compound & space group & case & method & remark & result \\
\hline
bare Mo(110) & - & HfCl4 adsorbed on a full inhibitor layer of acetylacetone (enol) (bound by Hacac → C5H7O2* + ½ H2; 3.3 per nm²), 1.54 nm² cell, gas at 10 Pa & transition-state theory on r2SCAN+rVV10 & not checked against measurements; with estimated vibrations & log10 of the equilibrium fractional coverage by the intact molecule at 250 °C, ignoring reactions -8.6 \\
the gas-phase protolysis SiH(CH3)3 + HI → SiI(CH3)3 + H2 & - & - & ωB97X-D3(BJ) & - & reacting Si-H bond length in reactant 1 1.49 Å; Mayer bond order of the reacting Si-H bond in the first reactant 0.94; Hirshfeld atomic charge on silicon in reactant 1 0.36 e; H–I bond length (reacting bond, second reactant) 1.61 Å; Mayer bond order of the reacting H-I bond in the second reactant 0.99 \\
a-InZnO (In:Zn = 1:2) & - & O atom (neighbours Zn at 1.90 Å (which has 4 O), Zn at 1.91 Å (4 O), Zn at 1.93 Å (3 O); 3.62 Å from the defect) at an O vacancy holding one H (charge -1; as H on metal; the missing O was bonded to 1 In and 3 Zn; nearest metals In at 1.9 Å, Zn at 1.9 Å, Zn at 2.3 Å, Zn at 2.4 Å and Zn at 3.6 Å) & DFT-r2SCAN & not checked against measurements; a learned potential made the glass; it may ionize in a larger cell; metals trap two of the electrons, and in HSE06 such forms are almost never as stable as charge +1; without the cell's charged background, about 0.2 eV higher per unit of positive charge; with the core hole its sign may differ & O 1s XPS binding energy shift (initial-state approximation) referenced to the mean of all O sites in the defect-free film -0.73 eV; defect-induced initial-state shift in the O 1s binding energy of the same atom -0.72 eV \\
a-Al₂O₃ slab with 7.2 surface OH per nm² & - & reaction OH* + Hthd → thd* + H2O (Hthd = 2,2,6,6-tetramethyl-3,5-heptanedione (enol)), lateral cell area: 2.22 nm² & rev-vdW-DF2//r2SCAN+rVV10 & r2SCAN+rVV10 missed its lab check on barriers; one patch of a glass that a learned potential made; the slab has a lower form & ΔE‡ (from the adsorbed state) 0.50 eV; ΔE‡ relative to the separated reactants -0.77 eV \\
aqueous cleavage of the Si-O bond of Si(OH)2(O⁻)-OSiH3 (a cluster model of SiO2 in an alkali) by HF2⁻ & - & 3 added explicit waters, c(etchant) = 1 mol/L, along the associative path & ωB97M-V/SMD//B3LYP-D4 & this method missed its lab check; continuum solvation is poor at so high a charge & electronic energy of the reactant complex relative to the isolated reactants -100.5 kJ mol⁻¹; electronic energy of the first transition state (Si-F bond formation) relative to the separated reactants -73.2 kJ mol⁻¹; relative electronic energy of the adduct intermediate (separated reactants set to zero) -91.1 kJ mol⁻¹; electronic energy of the second transition state (Si–O bond breaking) with respect to the isolated reactants -50.7 kJ mol⁻¹; Eel(product complex) − Eel(separated reactants) -81.2 kJ mol⁻¹ \\
hydroxylated monoclinic HfO₂ (1̄11) facet with 2.3 terminal OH and 2.3 μ-OH groups per nm² & - & C atom (bonded to 3 H and C) of intact adsorbed EtSH, coverage 0.76 × 10¹⁴ cm⁻² & r2SCAN ΔSCF on r2SCAN+rVV10 geometries & not checked against measurements & C 1s core-level shift (CLS) with respect to carbon bonded to 3 H and one C in the free ethanethiol molecule -0.72 eV; initial-state part of the C 1s shift (relative to C bonded to 3 H and C in gaseous EtSH) 0.41 eV; final-state (screening) part of the C 1s shift (relative to C bonded to 3 H and C in gaseous EtSH) -1.13 eV \\
perovskite-type CaTiO₃ & - & coherent epitaxial (001) film on SrVO₃ substrate, space group P21/m, axes apc ≤ bpc & r2SCAN+rVV10 & not checked against measurements & lattice parameter along the a axis 3.818 Å; unit cell parameter b 3.818 Å; c-axis length 3.805 Å; volume per f.u. 55.47 Å^3; mean interoctahedral B–X–B bond angle 154.4 deg; max(abs(α − 90°), abs(β − 90°), abs(γ − 90°)) 0.9 deg \\
[SeO₃(OH)]⁻ in aqueous solution & - & tetrahedral configuration, multiplicity 1 & ωB97M-V/SMD//B3LYP-D4 with no outer waters & - & Se partial atomic charge (IAO) 2.50 e; mean IAO charge per oxido ligand -1.03 e; IAO charge on the hydroxide ligand -0.40 e; max q_IAO(H) 0.429 e \\
reaction Mo(CH3C(CH2)(CH3)N)((CH3)3CN)(N(CH3)2)2* → Mo((CH3)3CN)(N(CH3)2)2* + CH3C(CH2)(CH3)N* on Si-terminated Mo3Si(110) & - & - & rev-vdW-DF2 & this method missed its lab check & Ea from the adsorbed reactant 1.32 eV \\
amorphous-phase ZrSiO₄ & - & reaction Zr-O + H2O → Zr-OH + H-O of one molecule with one Zr-O bond, one bond selected for low ETS, r = 2.09 Å, CN(attacked Zr) = 5 O, CN(leaving O) = 3 Zr, θ(Zr–O–Zr) = 98° and 149° relative to the bond & r2SCAN+rVV10 & a learned potential made the glass; other bonds change too; the attacked bond doesn't fully break & ΔE_ZPE at the TS (vs. free gas + empty glass) 0.01 eV; zero-point vibrational energy correction to the reaction energy (isolated molecule and bare glass as reactants) 0.13 eV \\
an adlayer of CN on Al-terminated θ-CuAl2(001) & - & 1.46 nm² cell & rev-vdW-DF2 & not checked against measurements & average formation energy ΔE_form per adsorbed species at 0.7 adsorbates/nm², with gaseous CH₄, NH₃ and H₂ as references 2.12 eV; average formation energy ΔE_form per adsorbed species at 2.7 adsorbates/nm², with gaseous CH₄, NH₃ and H₂ as references 2.22 eV \\
electron-induced ion-pair dissociation of gaseous S₂F₁₀ into SF₅⁺ and SF₅⁻ & - & parent molecule: disulfur decafluoride & ωB97M-V//ωB97X-D3(BJ) & not checked against measurements & thermochemical threshold at 0 K 7.12 eV \\
cubic BN & - & Cᵢ migration, path: the lowest for long-range travel, charge 0 & DFT-PBEsol & a rival form or path lies close; not checked against measurements & volume of migration, defined as +∂Em/∂p -0.2 Å^3; strain derivative of the migration barrier for biaxial strain in the (001) plane (tensile positive), minimum over orientations -108 meV/%; rate of change of the diffusion barrier with equibiaxial tensile strain in the (001) plane, highest value over orientations 182 meV/%; (∂Em/∂ε)_min over orientations, uniaxial stress along [110], tension positive -159 meV/%; maximum strain derivative of the migration barrier over orientations, uniaxial stress along [110] (tensile strain positive) 112 meV/% \\
Ru(0001) surface, no adsorbates or surface termination groups & - & reaction TaCl5 → TaCl4* + Cl* (dissociative adsorption), 1.01 nm² slab cell & transition-state theory on RPBE//r2SCAN+rVV10 & r2SCAN+rVV10 missed its lab check on barriers & log10 of the rate coefficient in s⁻¹ for crossing the barrier out of the adsorbed state at 100 °C 10.7; log10 of the rate coefficient in s⁻¹ for crossing the barrier out of the adsorbed state at 200 °C 11.0; log10 of the rate coefficient in s⁻¹ for crossing the barrier out of the adsorbed state at 300 °C 11.3; log10 of the rate coefficient in s⁻¹ for crossing the barrier out of the adsorbed state at 400 °C 11.5 \\
wurtzite InN & P63mc & interstitial Ni & DD-RSH-CAM & this charge state isn't settled & nearest-neighbour Ni–N distance, charge state +2 2.05 Å \\
ordered Hf₀.₅Zr₀.₅O₂ & No. 7 & hydrogen–oxygen complex (Hᵢ–Oᵢ), polar orthorhombic phase, Hf and Zr in alternate (001) planes, charge 0, spin 1/2, about C1 symmetry, nucleus: Zr with 8 O at 2.08 to 2.25 Å, 2.23 Å from the atom with the most spin & r2SCAN on HSE06 geometries & this charge is never the stable one; the isotropic part lacks core polarization; in a test radical the isotropic part was over 25% off the all-electron value & b(⁹¹Zr) (axial hf coupling, A∥ = a + 2b) 0.82 MHz \\
Ruddlesden-Popper Sr5Ti4O13 & - & (001) film at 0% biaxial strain, space group Ccce, the ideal Ruddlesden-Popper cell's axes a ≤ b, single domain at 0 K and fixed strain & DFT (LDA) & the same calculation in r2SCAN+rVV10 missed its lab check; functionals disagree on whether it's polar & relative permittivity normal to the film between −1 and +1 MV/cm 44.1; field-induced polarization perpendicular to the film at 1 MV/cm 3.82 μC/cm²; stored energy density at an out-of-plane field of 1 MV/cm 1.90 J/cm³ \\
reaction SiH3SiH2* → SiH3* + SiH2* on Mo/Si-terminated tetragonal MoSi2(110) & - & - & harmonic transition-state theory on r2SCAN+rVV10//rev-vdW-DF2 & the same calculation in rev-vdW-DF2 missed its lab check on barriers & lg(k_rev/s⁻¹) at 300 °C, site-normalised, unit coverages 8.1 \\
nitrogen substituting for oxygen in amorphous InGaZnO₄ generated with a cooling rate of 270 K/ps & - & at an O site with original Zn–O bonds of 1.87 and 1.98 Å and In–O bonds of 2.08 and 2.22 Å & HSE06 (relaxed in HSE06) & a learned potential made the glass; not checked against measurements, and a related check on crystals missed; one site in one model & ΔE for filling V_O with ½N₂ (q = 0 → -1, EF = E_CBM, negative if favorable) 0.26 eV; ΔE for filling V_O with ½N₂ (q = +2 → -1, EF = E_CBM, negative if favorable) -0.49 eV \\
Pd₂Ga & No. 62 & DFT-r2SCAN optimised structure, b0 < a0 < c0 & r2SCAN + spin-orbit coupling + Boltzmann transport with a constant mean free path & the same calculation in r2SCAN missed its lab check & ordinary Hall coefficient for B ∥ a and ωcτ ≪ 1 at 295 K (RH < 0 for electrons) 0.782 ×10⁻¹⁰ m³/C; 295 K ordinary Hall coeff. (low field, B along b, − for electrons, + for holes) 0.111 ×10⁻¹⁰ m³/C; ordinary weak-field Hall coefficient at 295 K with the field along the c axis (negative for electron-like carriers) 1.46 ×10⁻¹⁰ m³/C; direction-averaged ordinary low-field Hall coefficient RH at 295 K (negative for electrons) 0.785 ×10⁻¹⁰ m³/C \\
AlMe3 adsorbed on chlorinated rutile TiO2(110), with 2.6 terminal Cl and 2.6 bridging Cl per nm² & - & non-dissociative adsorption, θ = 0.87 nm⁻² & r2SCAN+rVV10 & at best metastable, as a reacted form is lower in r2SCAN+rVV10 & min. d(Al–Cl), adsorbate Al to surface Cl 2.28 Å; min. d(C–Ti), adsorbate C to surface Ti 2.16 Å; largest Δd(Al-C) on adsorption 0.346 Å \\
wurtzite GaN:Ge with 18.8% cation-site substitution and 6.25% of cation sites vacant for charge compensation & - & zero stress, one Ga₃₆Ge₉N₄₈ special quasirandom structure (SQS) & DFT-HSE06 & not checked against measurements & cell parameter a 3.176 Å; unit-cell parameter c 5.164 Å \\
a free-standing (11-20) film of 10 cation layers cut from wurtzite (P63mc) ZnO & - & with 1 HCl taken up on each face per 29 Å² cell & PBEsol on r2SCAN+rVV10 geometries & not checked against measurements; sensitive to the arrangement of H & magnitude of the vacuum potential step across the slab 0.00 eV \\
gaseous AuMe(PH3) & - & name: methyl(phosphine)gold & binary-encounter-Bethe (BEB) theory on Hartree-Fock orbitals with an ωB97M-V threshold & not checked against measurements; Hartree-Fock's electronic state may differ from DFT's & total electron impact ionisation cross-section at 10 eV 0.273 Å²; total electron impact ionisation cross-section at 12 eV 0.799 Å²; total electron impact ionisation cross-section at 15 eV 2.34 Å²; total electron impact ionisation cross-section at 20 eV 5.47 Å²; total electron impact ionisation cross-section at 30 eV 9.74 Å²; total electron impact ionisation cross-section at 50 eV 13.1 Å² \\
bare (110) face of tungsten & - & reaction [C2H3O2]* + Mo(C6H6)2 → [C2H3O2]Mo(C6H6)* + C6H6 at a full inhibitor layer of acetic acid (bound by AcOH → C2H3O2* + ½ H2; 7.4 per nm²), in-plane cell area 1.48 nm², pressure of the gas 10 Pa & transition-state theory on optB88-vdW//r2SCAN+rVV10 & not checked against measurements; a lower path may exist; from a constrained structure, not a true saddle; with estimated vibrations & Arrhenius activation energy Ea with the adsorbed state as initial state, T = 250 °C 2.15 eV; log10 of the first-order rate constant for reaction of the adsorbed species, in s⁻¹, at 250 °C -8.8; log10 of the rate constant of the reverse reaction in s⁻¹ at 250 °C 0.6 \\
gas-phase dissociation SiEt2Cl2 → SiEt2Cl + Cl & - & - & B2GP-PLYP-D3(BJ)//ωB97X-D3(BJ) & not checked against measurements & bond dissociation energy (BDE) at 0 K 4.90 eV \\
amorphous In-Zn oxide (In:Zn = 1:1) & - & O atom (neighbours Zn at 2.04 Å (which has 4 O), In at 2.09 Å (4 O), In at 2.21 Å (6 O), In at 2.26 Å (6 O); 3.61 Å from the defect) at an O vacancy (charge +1; the missing O was bonded to 2 In and 1 Zn; nearest metals In at 2.0 Å, Zn at 2.1 Å, In at 2.2 Å, In at 3.1 Å and In at 3.3 Å) & HSE06 on r2SCAN geometries & not checked against measurements; a learned potential made the glass; it may ionize in a larger cell; this form is never the stable one in HSE06 & Fermi contact coupling A_iso of ¹⁷O -28.9 MHz; smallest-magnitude ¹⁷O A-tensor principal component -21.7 MHz; intermediate-magnitude principal component of the oxygen-17 hyperfine interaction -21.8 MHz; largest-magnitude principal value of the ¹⁷O hyperfine tensor -43.1 MHz \\
gaseous H2S2⁺ & - & doublet, cation of: disulfane & ωB97X-D3(BJ) & - & Hirshfeld group charge of each SH 0.50 e; Hirshfeld spin population per SH group 0.50 \\
clean AlN(101̄0) slab & - & C atom (bonded to 3 H and N; one of 4 alike) of intact adsorbed SiMe2(NMe2)2, coverage 1.08 × 10¹⁴ cm⁻² & r2SCAN on r2SCAN+rVV10 geometries & at best metastable, as a reacted form is lower & atoms-in-molecules (AIM) charge on C in the ground state 0.24 e; QTAIM charge of C in the presence of the core hole, including the hole's charge -0.81 e; gain in QTAIM electron population of the adsorbate due to the core hole (exaggerates the charge transfer) 0.14; range of initial-state C 1s core-level shifts among like atoms (max − min) 0.12 eV \\
isolated Ag adatom on H-terminated Si(100)-(2×1) (one H per dimer atom) & - & adsorbed without reacting with the surface & rev-vdW-DF2 & the same calculation in r2SCAN+rVV10 missed its lab check & binding energy relative to the free atom (positive = bound) 1.00 eV \\
a-InZnO (In:Zn = 5:1) & - & O atom (bonded to 3 In and 1 Zn at 2.04 to 2.18 Å), undefected host, quenched structure no. 1 & LAK on r2SCAN geometries & such values missed their lab check; a learned potential made the glass; the sign means little, as η is near 1 & oxygen-17 quadrupolar coupling C_Q 0.92 MHz \\
Nb-doped 2H-WSe₂ monolayer (free-standing) with Nb replacing W and a neighbouring adsorbed H atom & - & - & dielectric-dependent range-separated hybrid r2SCAN & the same atoms are lower as another defect; such values missed their lab check & (−/0) defect level above the top of the valence band 2.25 eV; (−/0) defect level below the bottom of the conduction band 0.33 eV; ε(0/-1) − E_vac -3.52 eV \\